DFT results

LDA predicts that monoclinic Pb2SiN2Cl2 [No. 12] (pressure: 4 GPa) has a volume per atom of 17.6 A^3/atom. SevenNet-0 (machine-learned potential) predicts that rhombohedral Ag2TaNbO6 [No. 146] has a volume per atom of 12.7 A^3/atom. PET-OMAD-S (machine-learned potential) gives monoclinic Cs3BrI2 [No. 12] (pressure: 1.5 GPa) a volume per atom of 39.4 A^3/atom. PBEsol gives rhombohedral CoAl (cobalt monoaluminide) [No. 166] a volume per atom of 11.9 A^3/atom.